First-principles data

With PET-OMat-S (machine-learned potential), we obtain for La$_{2}$SbSe in Fd$\bar{3}$m, cubic a transverse speed of sound in a polycrystal of 2.169 km/s and an elastic Debye temperature of 227.5 K.

Calculations on LiH$_{3}$NCl in P2$_{1}$, monoclinic with rev-vdW-DF2 yield a transverse speed of sound in a polycrystal of 2.370 km/s and an elastic Debye temperature of 347.3 K.

With r2SCAN meta-GGA, we obtain for TaSn$_{2}$ in P6$_{4}$22, hexagonal a transverse speed of sound in a polycrystal of 2.603 km/s and an elastic Debye temperature of 314.1 K.

With GGA-PBEsol, we obtain for YSc2InN4 in Cm a transverse speed of sound in a polycrystal of 4.460 km/s and an elastic Debye temperature of 637.3 K.

With PET-OMAD-S (machine-learned potential), we obtain for MgHfZnCd in Cm, monoclinic a transverse speed of sound in a polycrystal of 2.206 km/s and an elastic Debye temperature of 275.7 K.

With PET-MAD-S 1.6 (machine-learned potential), we obtain for TaRuCu$_{3}$Pt in Cm, monoclinic (ordered, space group Cm, 42% unlike pairs) a transverse speed of sound in a polycrystal of 2.558 km/s and an elastic Debye temperature of 358.8 K.

Calculations on TlHF$_{2}$ in R$\bar{3}$m, rhombohedral with HSE06 hybrid DFT yield a transverse speed of sound in a polycrystal of 0.839 km/s and an elastic Debye temperature of 104.0 K.

With r2SCAN meta-GGA, we obtain for TiNiGe in P$\bar{6}$m2, hexagonal (fixed TiIrGe cell) a transverse speed of sound in a polycrystal of 3.008 km/s and an elastic Debye temperature of 404.1 K.

With GGA-PBEsol, we obtain for TiNi$_{6}$Ge$_{6}$ in P6/mmm, hexagonal a transverse speed of sound in a polycrystal of 3.043 km/s and an elastic Debye temperature of 432.7 K.

Calculations on Ag$_{2}$HgSnS$_{2}$Se$_{2}$ in Cm, monoclinic with PET-OMat-S (machine-learned potential) yield a transverse speed of sound in a polycrystal of 1.584 km/s and an elastic Debye temperature of 176.6 K.

With GGA-PBEsol, we obtain for SrCaS4 in P4/nbm a transverse speed of sound in a polycrystal of 3.252 km/s and an elastic Debye temperature of 385.8 K.

With GGA-PBEsol, we obtain for Cd3AsCl3 in Pm a transverse speed of sound in a polycrystal of 1.283 km/s and an elastic Debye temperature of 135.6 K.

With MACE-MPA-0+D3(BJ) (machine-learned potential), we obtain for Cd$_{2}$SiGeO$_{6}$ in R$\bar{3}$, rhombohedral (ordered, space group R$\bar{3}$, 100% unlike pairs) a transverse speed of sound in a polycrystal of 2.991 km/s and an elastic Debye temperature of 449.4 K.

With rVV10, we obtain for Sr$_{2}$InBi$_{5}$ in Cmmm, orthorhombic a transverse speed of sound in a polycrystal of 1.054 km/s and an elastic Debye temperature of 110.8 K.

With PET-OMat-S (machine-learned potential), we obtain for PbSn$_{2}$HgTe$_{4}$ in Imma, orthorhombic (ordered, space group Imma, 62% unlike pairs) a transverse speed of sound in a polycrystal of 1.336 km/s and an elastic Debye temperature of 140.0 K.

With PET-OMAD-S (machine-learned potential), we obtain for Sc$_{4}$CSeS$_{2}$ in Cccm, orthorhombic a transverse speed of sound in a polycrystal of 4.026 km/s and an elastic Debye temperature of 519.8 K.